When Mg3 O4 Zn1 [#221] is calculated with PBEsol (remark: doubtful: it includes the strain energy of another functional's geometry), the energy difference ΔE with respect to the R3̄m phase is -5.54 meV per atom.
We ran PBEsol on wurtzite SiGe (remark: doubtful: it includes the strain energy of another functional's geometry) and found that its energy difference ΔE with respect to the R3̄m phase is 15.94 meV per atom.
We ran PBE on HfZrO4 [P21/c] (remark: doubtful: it includes the strain energy of another functional's geometry) and found that its energy difference ΔE with respect to the R3̄m phase is -53.74 meV per atom.
When Ge1 Sn1 [#216] is calculated with PBEsol, the energy difference ΔE with respect to the R3̄m phase is -63.64 meV per atom.
We ran LDA on 4H-SiC [P63mc] (remark: doubtful: it includes the strain energy of another functional's geometry) and found that its energy difference ΔE with respect to the R3̄m phase is -649.5 meV per atom.
When GaP [P63/mmc] is calculated with GFN1-xTB (tight binding), the energy difference ΔE with respect to the R3̄m phase is 254.6 meV per atom.
We ran optB88-vdW on Ge1 Sb2 Te4 [#119] (remark: doubtful: it includes the strain energy of another functional's geometry) and found that its energy difference ΔE with respect to the R3̄m phase is 3.98 meV per atom.
When Fe1 Ni3 [#225] is calculated with PBE (remark: doubtful: it includes the strain energy of another functional's geometry), the energy difference ΔE with respect to the R3̄m phase is 35.39 meV per atom.
When Mg1 S2 [#194] is calculated with r2SCAN, the energy difference ΔE with respect to the R3̄m phase is 2.79 meV per atom.
We ran PBE on Ca1 Ga2 [#141] (remark: doubtful: it includes the strain energy of another functional's geometry) and found that its energy difference ΔE with respect to the R3̄m phase is -120.2 meV per atom.
We ran SevenNet-0 (machine-learned potential) on Cl2 Mn1 [#164] (remark: not the ground state; doubtful: it includes the strain energy of another functional's geometry) and found that its energy difference ΔE with respect to the R3̄m phase is -0.55 meV per atom.
When H1 O2 Sc1 [#11] is calculated with LDA (remark: doubtful: it includes the strain energy of another functional's geometry), the energy difference ΔE with respect to the R3̄m phase is 10.43 meV per atom.